Simulation summary

Co substituting for As in Ag3AsO4 (space group P-43n) (1 in 4) was studied in BEEF-vdW (remark: doubtful: it includes the strain energy of another functional's geometry), where its energy of substitution equals 3.36 eV. Within r2SCAN+D3(BJ)-ATM, Li$_{6}$Ac$_{2}$As$_{3}$P (space group Cm) is found to have a formation energy of -1.17 eV/atom.